Calculated properties

HSE gives Ag2SnS2Te (space group Cmc21) a lattice constant a of 12.52 Å, a lattice constant b of 7.431 Å, a c of 7.116 Å, a ρ_calc of 5.279 g/cm^3, an average nearest-neighbour interatomic distance of 2.509 Å and a min. internuclear distance of 2.380 Å.
r²SCAN gives a silver substitutional on silicon (AgSi) in ε-CoSi (1 in 16) a lattice constant a of 4.425 Å, a ⟨dNN⟩ (dopant site, 13-fold coordination) of 2.614 Å and an atomic volume change ΔΩ/Ω0 of 2.911 %.
r²SCAN predicts that a gold substitutional on copper (AuCu) (5-fold site) in tetragonal Cu₃MnSr₂As₄ (space group P-4m2, No. 115) (16.7% Au) (remark: not the ground state) has a lattice constant a of 4.371 Å, a c of 10.37 Å, a ⟨dNN⟩ (dopant site, 5-fold coordination) of 2.669 Å and an atomic volume change ΔΩ/Ω0 of 2.529 %.
r²SCAN gives a zinc substitutional on platinum (ZnPt) in monoclinic Pd₃PtP (space group C2/m, No. 12) (1 in 6) a lattice constant a of 7.865 Å, a lattice constant b of 7.797 Å, a c of 5.304 Å, a ⟨dNN⟩ (dopant site, 2-fold coordination) of 2.639 Å and an atomic volume change ΔΩ/Ω0 of -0.015 %.
r²SCAN gives Ag substituting for Fe in Rb2FeSe2O6 (space group R-3m) (1 in 4) a lattice constant a of 5.626 Å, a c of 19.59 Å, a ⟨dNN⟩ (dopant site, 6-fold coordination) of 2.548 Å and an atomic volume change ΔΩ/Ω0 of 1.530 %.
r²SCAN predicts that a tin substitutional on arsenic (SnAs) in hexagonal CuSrAs (space group P6₃/mmc, No. 194) (4.17% Sn) has a lattice constant a of 4.253 Å, a c of 8.617 Å, a ⟨dNN⟩ (dopant site, 3-fold coordination) of 2.557 Å and an atomic volume change ΔΩ/Ω0 of 0.860 %.
GGA-PBEsol gives a sulfur substitutional on oxygen (SO) in tetragonal WMnBa₂O₆ (space group I4/mmm, No. 139) (1 in 18) (remark: not the ground state) a lattice constant a of 5.913 Å, a c of 8.095 Å, a ⟨dNN⟩ (dopant site, 2-fold coordination) of 2.349 Å and an atomic volume change ΔΩ/Ω0 of 5.556 %.
GGA-PBEsol gives a thin (110)-oriented layer of NiRh₄Ir₄ (about 11 Å thick (on the ordered crystal's own axes)) a lattice constant a of 3.768 Å, a lattice constant b of 11.33 Å, an average nearest-neighbour interatomic distance of 2.587 Å and a thickness d from the bottommost to the topmost atom of 9.317 Å.
r²SCAN predicts that a sheet of PtTeSe4 has a lattice constant a of 3.807 Å, a lattice constant b of 6.590 Å and a thickness d from the bottommost to the topmost atom of 3.151 Å.
r2SCAN+rVV10 predicts that Ti substituting for W in 2H-WTe2 (space group P63/mmc) (12.5% Ti) has a lattice constant a of 3.562 Å, a c of 14.14 Å, a ⟨dNN⟩ (dopant site, 6-fold coordination) of 2.758 Å and an atomic volume change ΔΩ/Ω0 of 0.796 %.
r²SCAN predicts that orthorhombic Al₃PtY₄ (space group Pmm2, No. 25) has a lattice constant a of 3.883 Å, a lattice constant b of 4.411 Å and a c of 11.29 Å.
r²SCAN predicts that a platinum substitutional on cobalt (PtCo) in tetragonal Cu₄Ni₃Co (space group P-4m2, No. 115) (1 in 4) has a lattice constant a of 3.586 Å, a c of 6.966 Å, a ⟨dNN⟩ (dopant site, 12-fold coordination) of 2.558 Å and an atomic volume change ΔΩ/Ω0 of 1.376 %.